| Crystal | Symmetry | System | Functional | Calculated smallest direct gap [eV] | lab value |
|---|---|---|---|---|---|
| SnGeSe2 | P2_1/m, no. 11 | - | LDA | 0.695 | - |
| Li3AgO3 | P42/mnm | - | HSE06 | 2.946 | - |
| lithium fluoride | - | +1% biaxial strain in the (001) plane | r2SCAN | 9.876 | unstrained LiF (Fm-3m): band gap 13.7 eV (single crystal, optical absorption) |
| Zr3PtS8 | R-3m, no. 166 | - | PBE | 0.713 | - |